Formula, Symmetry, System, Theory, Remark, Result
BaTi2AlO6, Cm, +1% uniaxial strain along [001], PBEsol, -, net spin moment 0.10 Bohr magnetons per atom
EuFCl, No. 129, +2% uniaxial strain along [001], r²SCAN, -, net spin moment 2.33 Bohr magnetons per atom
ordered Cs₂SeTe₀.₅S₁.₅, No. 9, P1 order with 62% unlike pairs, HSE06, -, cell volume per atom 39.3 A^3/atom
Sr2SbI, R-3m, -, PBEsol, -, lowest Γ-point phonon frequency excluding acoustic modes (imaginary reported as negative) 53.07 1/cm
VMo₂SiN₂, No. 99, -, LAK, doubtful: it includes the strain energy of another functional's geometry, formation energy from the elements -0.20 eV/atom
Ge₄SiC, No. 156, -1% biaxial strain in the (0001) plane, PBEsol, -, electronic density of states near the Fermi level (within about 0.2 eV) 0.178 states/eV per atom; energy difference ΔE with respect to the unstrained lattice 2.269 meV/atom; ⟨σ_∥⟩ (tension positive) -1.753 GPa
UCo6Ge6, P6/mmm, +0.8% uniaxial strain along [11-20], MACE-MPA-0 (machine-learned potential), -, energy difference ΔE with respect to the unstrained lattice 0.519 meV/atom; σ_uniaxial (tensile > 0) 1.533 GPa
Ca₂Ni₃CuSiGe, No. 156, -, LDA, -, electronic density of states near the Fermi level (within about 0.2 eV) 0.500 states/eV per atom